First-principles data

La6Si2Bi in Immm was studied in r²SCAN, where its calculated E$_g$ (with SOC) equals 0.00 eV.
tetragonal TiCoPt$_6$ intermetallic in P4/mmm, No. 123 was studied in r²SCAN, where its calculated E$_g$ (with SOC) equals 0.00 eV.
orthorhombic NiSnTe (nickel tin telluride) in Pca2$_1$, No. 29 was studied in HSE06, where its calculated E$_g$ (with SOC) equals 0.00 eV.
Within r²SCAN, tetragonal RhPtAl intermetallic in I4mm, No. 107 is found to have a calculated E$_g$ (with SOC) of 0.00 eV.
orthorhombic Ba$_3$Au$_2$Zn intermetallic in Pnma, No. 62 was studied in r²SCAN, where its calculated E$_g$ (with SOC) equals 0.00 eV.
orthorhombic Cr$_2$RhPt intermetallic in Pmm2, No. 25 was studied in r²SCAN, where its calculated E$_g$ (with SOC) equals 0.00 eV.
Y2IrPd3Ga4 in P-4m2 was studied in r²SCAN, where its calculated E$_g$ (with SOC) equals 0.00 eV.
rhombohedral SrUN$_2$ (strontium uranium nitride) in R$\bar{3}$m, No. 166 was studied in r²SCAN, where its calculated E$_g$ (with SOC) equals 0.00 eV.
Within r²SCAN, orthorhombic Ca$_3$Pt$_2$Ge$_3$ (calcium platinum germanide) in Cmcm, No. 63 is found to have a calculated E$_g$ (with SOC) of 0.00 eV.
Within r²SCAN, WMo11 in Immm is found to have a calculated E$_g$ (with SOC) of 0.00 eV.
Bi-II was studied in r²SCAN+rVV10, where its calculated E$_g$ (with SOC) equals 0.00 eV. In experiments on Bi (phase not stated), the band gap is 0.8 eV (monolayer, planar honeycomb bonded to SiC(0001), topologically nontrivial gap).
TlPbH2Cl8 in P-1 was studied in r²SCAN+rVV10, where its calculated E$_g$ (with SOC) equals 0.00 eV.